PET-OMAD-S (machine-learned potential) run on orthorhombic As1 Ga2 Sb1 (space group Pmn2_1), point defect Al_Ga (site 3 of 4), substitution level 1/16 finished: substitution energy E_sub = -0.1 eV
r2SCAN+SOC run on tetragonal Sn2 Ta1 (space group I4/mcm), point defect Ga_Sn, substitution level 1/16 (remark: doubtful: it includes the strain energy of another functional's geometry) finished: substitution energy E_sub = -0.1 eV
HSE run on trigonal Ga5 In3 Sb8 (space group P3m1), point defect Cd_Ga (site 1 of 5), substitution level 1/15 finished: substitution energy E_sub = 0.5 eV
r2SCAN+SOC run on trigonal Au2 In2 Sn1 (space group P-3m1), point defect Li_Au, substitution level 1/12 (remark: doubtful: it includes the strain energy of another functional's geometry) finished: substitution energy E_sub = -0.4 eV
vdW-DF-C09 run on rhombohedral La2 Mg1 O6 Si1 (space group R-3), point defect Ga_Mg, substitution level 1/7 (remark: doubtful: it includes the strain energy of another functional's geometry) finished: substitution energy E_sub = 4.8 eV
GGA-PBEsol run on orthorhombic Ge2 In1 Pd7 (space group Fmmm), point defect As_Ge, substitution level 1/6 finished: substitution energy E_sub = 0.3 eV
r²SCAN run on rhombohedral Al6 As3 In1 P4 (space group R3m), point defect Si_P (site 3 of 4), substitution level 1/12 finished: substitution energy E_sub = 2.5 eV
SOGGA run on In8N3As5 (space group I-4m2), Ge substituting for As (site 1 of 2), 1 in 10 finished: substitution energy E_sub = 0.8 eV
HSE run on rhombohedral K4 Nb1 O12 Ta3 (space group R-3m), point defect Sr_K (site 1 of 2), substitution level 1/8 finished: substitution energy E_sub = -2.0 eV
r2SCAN+SOC run on AlBiS2 (space group C2/m), Sn substituting for Al, 1 in 8 (remark: doubtful) finished: substitution energy E_sub = 2.1 eV
mBEEF run on orthorhombic Ge3 Si2 Sn3 (space group Pmm2), point defect Pb_Sn (next to 4 Si), substitution level 1/12 (remark: doubtful: it includes the strain energy of another functional's geometry) finished: substitution energy E_sub = 0.6 eV
SevenNet-0+D3(BJ) (machine-learned potential) run on 1T-HfSe2, point defect S_Se, substitution level 1/18 finished: substitution energy E_sub = -0.5 eV
DFT-LDA run on tetragonal Cl2 Cs2 F4 Pt1 (space group I4/mmm), point defect K_Cs, substitution level 1/8 (remark: doubtful: it includes the strain energy of another functional's geometry) finished: substitution energy E_sub = 0.3 eV
PET-OMat-S (machine-learned potential) run on tetragonal Hf4 P1 Si1 (space group P4/mcc), point defect Ta_Hf, substitution level 1/16 finished: substitution energy E_sub = 0.4 eV
N12 run on monoclinic Pb1 S1 Se1 Sn1 (space group Cm), point defect P_Se (next to 2 Pb and 3 Sn), substitution level 1/6 (remark: doubtful: it includes the strain energy of another functional's geometry) finished: substitution energy E_sub = 1.6 eV
MACE-MPA-0 (machine-learned potential) run on monoclinic C4 Nb2 Ti3 (space group C2/m), point defect Si_C (next to 1 Nb and 5 Ti), substitution level 1/12 finished: substitution energy E_sub = 2.7 eV
GGA-PBEsol run on orthorhombic Ca1 Ir1 Pt1 Si2 (space group Cmme), point defect Ag_Ir, substitution level 1/6 (remark: doubtful) finished: substitution energy E_sub = 1.9 eV
r2SCAN+SOC run on monoclinic C5 Ta2 W3 (space group Cm), point defect Mo_W (site 2 of 2), substitution level 1/9 finished: substitution energy E_sub = 0.0 eV
HSE run on ZrV4Mo (space group F-43m), Nb substituting for V, 1 in 16 finished: substitution energy E_sub = 0.2 eV
r2SCAN+SOC run on tetragonal Au3 Nb1 Zr4 (space group P4/mmm), point defect Sc_Nb, substitution level 1/4 (remark: doubtful: it includes the strain energy of another functional's geometry) finished: substitution energy E_sub = 0.3 eV
r²SCAN run on cubic Pt3 V1 (space group Pm-3m), point defect Na_Pt, substitution level 1/24 finished: substitution energy E_sub = 1.6 eV
HSE run on Ta2Co3Al3 (space group P-4m2), Ga substituting for Co (next to 4 Al, 4 Co and 4 Ta), 1 in 12 (remark: doubtful) finished: substitution energy E_sub = -0.4 eV
DFT-LDA run on monoclinic Mo2 O9 Zn3 (space group P2_1/m), point defect As_Mo (site 2 of 2), substitution level 1/4 (remark: doubtful: it includes the strain energy of another functional's geometry) finished: substitution energy E_sub = 5.3 eV
AM05 run on rhombohedral Br3 In1 Tl1 (space group R3), point defect Pb_In (site 2 of 2), substitution level 1/6 (remark: doubtful: it includes the strain energy of another functional's geometry) finished: substitution energy E_sub = 0.1 eV